According to DFT (r2SCAN), CaCr2As2 in I4/mmm has a mean Bader charge (Ca) of 1.46 e, a mean Bader charge (Cr) of 0.68 e and a mean Bader charge (As) of -1.41 e.